First-principles data

* FrFeP (C2/m): r²SCAN+rVV10 energy per unit area required to peel a layer from the bulk 16.6 meV/Å^2, energy of exfoliation 43 meV per atom, N(EF) of the monolayer 0.71 per eV per atom, work function of the layer 2.32 eV, monolayer thickness t (top to bottom atomic plane) 6.77 Å